DFT-PBEsol run on ZrPd4Zn5 intermetallic (P4/mmm, tetragonal) finished: D(E) averaged from about 0.4 eV below to about 0.4 eV above EF = 0.430 states/eV per atom